Computed values

1. alpha-PbO2-type SnO2 (space group Pbcn), (001) surface, 5.2 Å film: DFT (LDA) EA 6.76 eV [experiment: SnO2 (P42/mnm): electron affinity 4.8 eV]